BaMn3RuF11 (P63, #173)
functional: HSE
calculated minimum direct band gap: 2.68 eV

HfSi2N4 (C2/c, #15)
functional: r²SCAN
theoretical density: 6.23 g/cc
energy relative to the most stable decomposition products: 77 meV per atom
energy of cohesion: 6.38 eV atom⁻¹